Y4BiPSe2 (P2/m) by r2SCAN+rVV10 → Y 4d orbital occupancy per atom 2.1, Bi 6s orbital occupancy per atom 1.5, band center ε_6s − E_F of occupied Bi states -11.51 eV, Bi 6p orbital occupancy per atom 3.8, band center ε_6p − E_F of occupied Bi states -2.80 eV, P 3p orbital occupancy per atom 4.0
trigonal Ac2PH2Br (P-3m1) by hybrid DFT (HSE06) → theoretical bandgap 2.28 eV
orthorhombic TiNbNi (Fmmm) by DFT (r2SCAN) → CIELAB lightness 82, color coordinate a* 2, CIELAB b* 5, CIELAB chroma C* 5
afwillite (Ca3Si2O6(OH)2·2H2O) by r2SCAN shifted to the HSE06 gap → refractive index for 589 nm light polarised at an angle of 26° to the a-axis 1.62, index of refraction along b at a wavelength of 589 nm 1.63, n(589 nm) at 11° from c 1.64 [experiment: refractive index 1.62 (afwillite, at 589 nm)]
hexagonal HfNb4S8 (P6_3/mmc) by DFT (r2SCAN) → Hf 5d orbital occupancy per atom 2.6, Nb 4d orbital occupancy per atom 4.2, centre of gravity of the occupied Nb 4d states with respect to the top of the valence band -3.68 eV, S 3p orbital occupancy per atom 4.4, centre of gravity of the occupied S 3p states with respect to the top of the valence band -4.63 eV
rhombohedral Rb3Y3TiSe8 (R-3m) by r2SCAN+rVV10 → valence-band separation E_v1 − E_v2 0.00 eV
monoclinic Tl2VBr2Cl4 (C2/m) by r2SCAN+U+rVV10 → elastic stiffness C46 0.5 GPa
tetragonal LaMg8Cu4 (I4/mmm) by DFT (r2SCAN) → enthalpy of formation -0.09 eV/atom